DFT results

DFT (r2SCAN) gives Li$_{2}$MgGa (space group F$\bar{4}$3m) a work of adhesion to Mg(0001) by r2SCAN of 1.05 J/m².